According to DD-PBE0 on HSE06 geometries, a La dopant on a Hf site neighboring a Ti dopant on a Hf site in hafnium zirconate (HfZrO4) (space group Pc) (polar orthorhombic phase, Hf and Zr in alternate (001) planes, charge 0, spin 1/2, about C1 symmetry, nucleus: Ti with 7 O at 1.86 to 2.40 Å, part of the defect, 2.16 Å from the atom with the most spin) (remark: transition-metal guests' couplings missed their lab check; a lower, rearranged state exists; the orbital term is left out, and may be large) has an axial ⁴⁷Ti hyperfine coupling b (A∥ = a + 2b) of 0.21 MHz.
At the hybrid DFT (HSE06) level, a W dopant on a Ti site in rutile titanium(IV) oxide (charge 0, spin 1, about Cs symmetry, nucleus: Ti with 6 O at 1.88 to 2.01 Å, 2.89 Å from the atom with the most spin) (remark: hardly checked against measurements for such a metal; the orbital term is left out, and may be large) shows an axial ⁴⁷Ti hyperfine coupling b (A∥ = a + 2b) of -0.43 MHz.